With r2SCAN, we obtain for monoclinic Cs2KB6O10Br (Cm) an E_form of -2.5 eV/atom.
Calculations on monoclinic CoSiTe (P21/c) with r2SCAN yield an ε∞ (r2SCAN) of 22.45.
Calculations on orthorhombic Mn4N3 (Cmmm) with r2SCAN yield a largest site-resolved magnetic moment of 3.26 μ_B, a magnetization of 0.05 T, an absolute DOS spin polarization at EF of 12 % and a min(E_non-FM) − EFM of -251 meV per magnetic atom.
Calculations on Cu2Si2O5 (P2/c) with r²SCAN+U+rVV10 yield a B0 of 42 GPa.
Calculations on NaTlF4 (P63mc) with r²SCAN+rVV10 yield a volume of 13 Å3/atom.
Calculations on monoclinic Sn2Nb2O7 (Cc) with r²SCAN+rVV10 yield a net spin moment of 0.0 Bohr magnetons per atom.
With r²SCAN+rVV10, we obtain for the (110) surface of GdAgHg7Cd3Te4Se8 (P1) a specific surface energy of 0.3 J m⁻².
Calculations on Zr19Te20 (Pm) with r2SCAN yield a modulus of rigidity of 51 GPa and an E-modulus of 127 GPa.
With r²SCAN+rVV10, we obtain for cubic Mg7GeSe2S6 (Fm-3m) a B0 of 76 GPa.
Calculations on rhombohedral EuIn31As31S (R3m) with r²SCAN+rVV10 yield a density ρ of 5.56 g cm⁻³, a decomposition energy (negative if stable) of 37 meV atom⁻¹ and a crystal binding energy relative to isolated atoms of 3.24 eV/atom.
With r2SCAN, we obtain for monoclinic Mn4AlSnBi3 (Cm) a net spin moment of 1.6 Bohr magnetons per atom.
Calculations on the monoclinic ThCN(111) surface (C2/m) with r2SCAN yield an IP of 4.5 eV.
With r²SCAN+U, we obtain for the rhombohedral Ca3NiMnO6(11-20) surface (R-3c) (remark: with the H2O split) an E_ads(H2O) on a metal or metalloid ion of -1.73 eV and an E_ads(CO) − E_ads(H2O) on a metal or metalloid ion of 1.26 eV.
With r²SCAN+rVV10, we obtain for triclinic CsAgTe (P-1) (spin-restricted) a volume of 39 Å3/atom.
With r²SCAN+rVV10, we obtain for the (0001) surface of InGaSeS2 (R-3m) (remark: about 1.8 eV more on a face of like energy) an ionisation energy I at the semilocal level of 5.45 eV and a semilocal EA of 3.90 eV.
With r2SCAN, we obtain for NiPd3 (I4/mmm) a largest site-resolved magnetic moment of 1.11 μ_B, a magnetization of 0.40 T, an absolute DOS spin polarization at EF of 75 % and a min(E_non-FM) − EFM of 35 meV per magnetic atom.